Calculated properties

Q: What does PBEsol give for Cs2CdPbCl6 (Fm-3m, no. 225)?
A: The density is 4.190 g/cm³, the mean distance to the nearest neighbour is 2.866 Å, the lattice constant a is 10.82 Å and the mean distance from the Cl site to its 2 nearest neighbours is 2.704 Å.

Q: What does rev-vdW-DF2 give for a sheet of GeSc2Se2Te2?
A: The density of states within about 0.2 eV of the Fermi level is 0.282 states/eV per atom.

Task: estimate the PET-MAD-S 1.6+D3(BJ) (machine-learned potential) result for Y6GaAlN8 (C2/m, no. 12).
Answer: bulk modulus 170 GPa

Q: What does LDA give for a sheet of ordered Hf0.75Zr0.25Se2 (uniaxial Δa/a0 = +6%, with a the shortest lattice vector)?
A: The theoretical band gap is 0.52 eV.

Task: estimate the PBEsol result for Zr2PbSiO8 (I-4m2, no. 119).
Answer: formation energy -2.58 eV per atom

Task: estimate the PBEsol result for Sr3CoIrO6 (R-3c) (+4.5% biaxial strain in the (0001) plane).
Answer: strain normal to the (0001) plane -2.343 %

Q: What does PET-OMat-S (machine-learned potential) give for ordered Zr0.5Ti0.5O2 (I-4m2, no. 119) (under biaxial strain of +2% in the (001) plane, other dimensions fixed)?
A: The energy relative to the unstrained cell is 13.26 meV/atom and the mean in-plane stress, positive in tension is 7.684 GPa.

Q: What does rev-vdW-DF2 give for Ni3Sb2PCl (C2, no. 5) (-2% strain applied along the [001] axis)?
A: The density of states within about 0.4 eV of the Fermi level is 0.515 states/eV per atom.